| Crystal | Symmetry | System | Theory | Remark | Result |
|---|---|---|---|---|---|
| AcIrH6 | R-3m | Ce substituting for Ac, 1 in 4 | DFT-r2SCAN | - | net spin moment of the cell 1 μB; largest spin moment on one atom 0.989 μB |
| kotulskite (PdTe) | P6$_{3}$/mmc, hexagonal | ruthenium at the palladium position, substituted fraction x = 1/16 | DFT-r2SCAN | - | density of states within about 0.4 eV of the Fermi level 0.543 states/eV per atom |
| SrMg5Y4 | P4/mmm | neutral Mg vacancy (site 3 of 3), 40-atom cell, from the pure elements | PET-OMAD-S (machine-learned potential) | - | formation energy 1.29 eV |
| Fe$_{7}$Ga | I4/mmm, tetragonal | neutral gallium monovacancy, supercell of 32 atoms | DFT-r2SCAN | - | density of states within about 0.4 eV of the Fermi level 0.634 states/eV per atom; spin polarisation near the Fermi level -51.43 %; net spin moment of the cell 72.95 μB; largest spin moment on one atom 2.858 μB |
| TiWN | I4$_{1}$md, tetragonal | (110) surface, film 8.9 angstroms in thickness | DFT-HSE06 | - | density of states within about 0.2 eV of the Fermi level 0.525 states/eV per atom |
| Y$_{5}$ScAl$_{4}$ | P4/mmm, tetragonal | - | BEEF-vdW | doubtful: it includes the strain energy of another functional's geometry | formation energy -0.33 eV per atom |
| HfRhPtIn | I-4m2 | (100) surface, 6.3 Å film | DFT (LDA) | - | density of states within about 0.2 eV of the Fermi level 0.794 states/eV per atom |
| V$_{8}$Cr | I4/mmm, tetragonal | - | DFT-HSE06 | - | calculated band gap 0.00 eV |
| Pb$_{7}$S$_{3}$Se$_{4}$ | C2/m, monoclinic | bromine at the sulfur position (site 1 of 2), substituted fraction x = 1/9 | v2-sregTM | - | calculated widest gap near the Fermi level 0.552 eV; calculated gap between filled and empty levels 0.000 eV |
| VSiO$_{3}$ | C2/c, monoclinic | - | DFT-HSE06 | not the ground state | net magnetic moment 0.60 μB per atom |
| Sn$_{3}$Ge$_{2}$ | Imma, orthorhombic | - | DFT (LDA) | - | density of states within about 0.4 eV of the Fermi level 0.103 states/eV per atom |
| MnCoPtZn | F-43m, cubic | gallium at the cobalt position, substituted fraction x = 1/8 | DFT-PBEsol | - | density of states within about 0.4 eV of the Fermi level 0.565 states/eV per atom; spin polarisation near the Fermi level 22.16 %; largest spin moment on one atom 3.184 μB |
| Cr3Si-type V$_{3}$Pt | - | hafnium at the vanadium position, 16.7% Hf-doped | vdW-DF2 | - | density of states within about 0.4 eV of the Fermi level 1.319 states/eV per atom |
| MgAuZn$_{2}$ | I-4m2, tetragonal | (100) surface, film 8.1 angstroms in thickness | DFT-r2SCAN | - | mean distance to the nearest neighbour 2.707 Å; distance between the film's outermost nuclei 6.379 Å; shortest distance between two atoms 2.670 Å |
| Rh$_{6}$NiAl$_{5}$ | Cmmm, orthorhombic | (010) surface, film 12.6 angstroms in thickness | DFT-PBEsol | - | density of states within about 0.2 eV of the Fermi level 0.706 states/eV per atom; spin polarisation near the Fermi level -30.77 %; largest spin moment on one atom 0.641 μB |
| Y$_{3}$Ir$_{7}$B$_{2}$ | C2/m, monoclinic | neutral iridium monovacancy (6-fold site), 36-atom supercell, referenced to the pure elements | vdW-DF-C09 | doubtful: it includes the strain energy of another functional's geometry | formation energy 2.80 eV |
| SnB$_{2}$O$_{3}$F$_{2}$ | P31m, trigonal | two-dimensional structure, 3 ML | r²SCAN+rVV10 | - | cleavage energy 2.53 J/m² |
| HfZr$_{2}$Se$_{2}$Te$_{4}$ | P1, triclinic | antimony at the tellurium position (site 1 of 4), substituted fraction x = 1/16 | DFT (LDA) | doubtful: it includes the strain energy of another functional's geometry | substitution energy 1.18 eV |
| Y$_{6}$Rh$_{5}$Pd | Cmmm, orthorhombic | (010) surface, film 7.2 angstroms in thickness | PET-OMat-S (machine-learned potential) | - | surface energy 1.18 J/m² |
| Sc$_{2}$Ni$_{6}$Si | C2/m, monoclinic | (001) surface, film 10.7 angstroms in thickness | BEEF-vdW | - | density of states within about 0.2 eV of the Fermi level 0.605 states/eV per atom |
| Y$_{4}$ScAs$_{5}$ | I4/m, tetragonal | - | BEEF-vdW | - | density of states within about 0.4 eV of the Fermi level 0.121 states/eV per atom |
| FePt4 | I4/m | (100) surface, 12.2 Å film | DFT (LDA) | doubtful: it includes the strain energy of another functional's geometry | surface energy 2.77 J/m² |
| Ti5Rh3 | Im-3m | neutral Rh vacancy, 32-atom cell | HSEsol | - | density of states within about 0.4 eV of the Fermi level 0.824 states/eV per atom |
| PdNi$_{2}$Au$_{3}$Sn$_{6}$ | P-3m1, trigonal | (10-10) surface, film 10.7 angstroms in thickness | DFT-r2SCAN | - | surface energy 0.89 J/m² |